HCO adsorbed on the Ir(111) surface precovered with 7.8 × 10^14 O atoms/cm², 1.03 nm² surface supercell; rev-vdW-DF2; Bader charge on the adsorbate (net) -0.19 e; adsorption-induced work function change -0.21 eV; wavenumber of the stiffest harmonic adsorbate mode 2911 cm-1
isolated neutral Ir–Bi atom pair, Φ = V/VC, with VC the bare-nucleus Coulomb repulsion, lowest electronic state found; scalar-relativistic r²SCAN (remark: not checked against measurements; lacks spin-orbit coupling, which matters here); screening function φ(2 Å) 7.59e-06; screening function φ(2.2 Å) -5.13e-05; screening function φ(2.4 Å) -7.12e-05